Q: What does DFT (PBEsol) give for Ti2Hf2Si3 in C2/m, monoclinic?
A: The volume is 16 Å³ per atom.

Task: estimate the hybrid DFT (HSE06) result for Mn2CoGe in P4/mmm (remark: doubtful: it relaxed to a cell whose proportions differ from the given one's by over 8%; without LO-TO splitting).
Answer: ω_max(Γ) 245 cm⁻¹

Q: What does DFT (r2SCAN) give for Ir3Cd7 in Im-3m (-1.5% biaxial strain in the (111) plane)?
A: The a is 9.411 Å, the mass per unit volume is 10.87 g cm⁻³, the average nearest-neighbor distance is 2.741 Å, the d_min(Ir–first shell) is 2.709 Å, the longest Ir–X distance (X = first-shell neighbor) is 2.824 Å and the strain perpendicular to the (111) plane is 2.009 %.

Task: estimate the DFT (PBEsol) result for InTlKF7 in Imma, orthorhombic (Imm2 order with 0% unlike pairs).
Answer: relative energy E_rel (reference: Amm2 ordering) -1.624 meV/atom

Task: estimate the DFT (r2SCAN) result for Sn2Pd2Y in P4/nmm, tetragonal.
Answer: volume 22 Å³ per atom

Q: What does hybrid DFT (HSE06) give for Sc2SbO2 in I4/mmm, tetragonal?
A: The calculated bandgap is 0.0 eV.

Q: What does HSE06+BSE give for SrSiV2O8 in P-3m1, trigonal?
A: The ground-state direct-exciton binding energy is 1.699 eV, the lowest optically allowed excitonic transition energy is 3.243 eV and the refractive index at 589 nm including excitonic effects is 2.002.

Q: What does SevenNet-l3i5 (machine-learned potential) give for Ti3S2Te4 in P3m1, trigonal (remark: doubtful: it includes the strain energy of another functional's geometry)?
A: The formation energy is -0.9 eV per atom.

Task: estimate the DFT (r2SCAN) result for HgCuAgGeSe4 in Aem2, orthorhombic.
Answer: density of electronic states g(E) within roughly 0.4 eV on either side of the Fermi level 0.271 states/eV per atom and relative energy E_rel (reference: I-4 ordering) 45.74 meV/atom

Q: What does DFT (PBEsol) give for ScSiO in R-3m, rhombohedral (remark: doubtful: the gap is so narrow that the bands may be crossed or inverted)?
A: The calculated bandgap is 0.1 eV.

Task: estimate the DFT (r2SCAN) result for CaGe2P2 in R-3m (-0.8% biaxial strain in the (0001) plane).
Answer: density of electronic states g(E) within roughly 0.2 eV on either side of the Fermi level 0.073 states/eV per atom, energy relative to the unstrained structure 1.465 meV/atom and average in-plane stress (σ_xx + σ_yy)/2 (tensile > 0) -1.300 GPa

Q: What does DFT (PBEsol) give for In8Rh4Ni2SrBa in P2/m, monoclinic (remark: without LO-TO splitting)?
A: The ω_max(Γ) is 205 cm⁻¹.

Q: What does DFT-LDA give for AgAuS4 in P2/c, monoclinic (remark: doubtful: the result may owe much to the strain of another method's geometry)?
A: The calculated minimum direct energy gap is 0.889 eV.

Q: What does MS0 give for Sn4GeTe5 in I4/mmm, tetragonal (+1.5% uniaxial strain along [001])?
A: The energy relative to the unstrained structure is 2.771 meV/atom and the tension-positive uniaxial stress is 2.011 GPa.

Q: What does DFT (r2SCAN) give for Zr2ZnAl in P4/mmm?
A: The density of electronic states g(E) within roughly 0.2 eV on either side of the Fermi level is 0.788 states/eV per atom and the ⟨v_F⟩ is 3.433 10⁵ m/s.

Q: What does DFT (PBEsol) give for Cs2TlCl3 in Immm?
A: The volume is 38 Å³ per atom.